formula & symmetry & system & functional & remark & effective mass of electrons [m0] & measured \\
\hline
Hf1 O8 Ti1 Zr2 & Pm & -1.5% isotropic strain within the (001) plane & DFT (PBE) & - & 1.30 & - \\
ottemannite tin sesquisulfide & - & - & DFT (r2SCAN) & doubtful & 0.54 & - \\
Ga2SeS & P63mc & +2% uniaxial strain along [1-100], other dimensions held & PBE+D3 & - & 0.14 & - \\
33R-silicon carbide & - & uniaxial strain ε = +1.6% along [0001] & DFT (r2SCAN) & - & 0.48 & unstrained SiC (phase not stated): electron mass 0.6 m_e \\
C2 Si1 Zr1 & P6_3mc & -3% isotropic strain within the (10-10) plane & DFT (PBEsol) & doubtful: the k-points may have missed a band edge, or a crossing of bands & 0.24 & - \\
Ga2 In2 Se1 Te3 & Fmm2 & +1.5% isotropic strain within the (100) plane & r2SCAN+rVV10 & - & 0.20 & - \\
Al1 Ga5 N6 & P3m1 & +1% strain along [11-20], no Poisson relaxation & DFT (PBEsol) & - & 0.19 & - \\
Ga2 In1 O6 Y1 & P-3m1 & +3% (0001) biaxial strain, out-of-plane dimension fixed & LAK & - & 0.32 & - \\